Computed values

formula  space group  case  theory  remark  result
WTe2  -  sheet, +3% biaxial strain in its plane  PET-OMAD-S (machine-learned potential)  -  energy relative to the unstrained cell 18.57 meV/atom; mean in-plane stress, positive in tension 2.731 N/m
PtSSe  -  two-dimensional structure, both in-plane lattice constants changed by +1%  PET-OMat-S (machine-learned potential)  -  energy relative to the unstrained cell 2.136 meV/atom; mean in-plane stress, positive in tension 0.851 N/m
rhombohedral Zn2SnGeO6  R3  (0001) biaxial strain, ε = +1.5%  DFT (r2SCAN)  doubtful: it includes the strain energy of another functional's geometry  energy relative to the unstrained cell 17.19 meV/atom
orthorhombic Mo2Se3Te  Imm2  (010) biaxial strain, ε = -3%  MACE-MPA-0+D3(BJ) (machine-learned potential)  -  energy relative to the unstrained cell 23.06 meV/atom; mean in-plane stress, positive in tension -6.060 GPa
β-yttrium disilicate  C2/m  uniaxial [010] strain of +1%  DFT (PBE)  -  energy relative to the unstrained cell 0.483 meV/atom; uniaxial stress, positive in tension 1.135 GPa
tetragonal Hf2Zr3O10  I4/mmm  (001) biaxial strain, ε = +1.5%  SevenNet-l3i5 (machine-learned potential)  -  energy relative to the unstrained cell 8.931 meV/atom; mean in-plane stress, positive in tension 8.549 GPa
tetragonal Na2Si2O5 (sodium disilicate)  P4/mmm  (100) plane strained biaxially by +1%, remaining dimensions unchanged  DFT (PBEsol)  -  energy relative to the unstrained cell 1.461 meV/atom; mean in-plane stress, positive in tension 2.363 GPa
WMo  Cmmm  +1.5% biaxial strain in the (010) plane, other dimensions held  PET-OMAD-S (machine-learned potential)  -  energy relative to the unstrained cell 13.20 meV/atom; mean in-plane stress, positive in tension 8.737 GPa
orthorhombic Ta4NbN5  Amm2  (001) biaxial strain, ε = -2%  CHGNet 0.3.0 (machine-learned potential)  -  energy relative to the unstrained cell 11.84 meV/atom; mean in-plane stress, positive in tension -9.523 GPa
monoclinic GeSiO4  C2  (001) biaxial strain, ε = +4.5%  SevenNet-l3i5 (machine-learned potential)  -  energy relative to the unstrained cell 13.87 meV/atom; mean in-plane stress, positive in tension 3.009 GPa
WS2  P63/mmc  +3% uniaxial strain along [11-20]  PBE0  doubtful: it includes the strain energy of another functional's geometry  energy relative to the unstrained cell 13.12 meV/atom
trigonal Cd4Hg2SSe5  P3m1  uniaxial [0001] strain of -0.5%  Stillinger-Weber (force field)  -  energy relative to the unstrained cell 0.162 meV/atom; uniaxial stress, positive in tension -0.392 GPa
SiSn  R3m  +5.4% shear strain between [1-100] and [11-20]  DFT (PBEsol)  doubtful  energy relative to the unstrained cell 6.508 meV/atom
orthorhombic KNaBi2Hf4O12  Pmm2  (100) biaxial strain, ε = +1%  DFT (PBEsol)  doubtful  energy relative to the unstrained cell 2.021 meV/atom
CdZnO2  P3m1  -0.5% biaxial strain in the (0001) plane  PET-MAD-S 1.6 (machine-learned potential)  -  energy relative to the unstrained cell 0.310 meV/atom; mean in-plane stress, positive in tension -0.721 GPa
zinc-blende CdTe  F-43m  +1% uniaxial strain along [111]  MACE-MPA-0+D3(BJ) (machine-learned potential)  -  energy relative to the unstrained cell 0.500 meV/atom; uniaxial stress, positive in tension 0.455 GPa